Calculated properties

InSeTeTl (Ima2, No. 46), -2% (010) biaxial strain
functional: PBEsol
maximum distance from Tl to its first-shell neighbors: 3.534 Å
out-of-plane strain normal to (010): 1.878 %

NbO8Tl6V (Amm2, No. 38), -0.8% (001) biaxial strain
functional: PBE
maximum distance from Tl to its first-shell neighbors: 2.903 Å
out-of-plane strain normal to (001): 0.923 %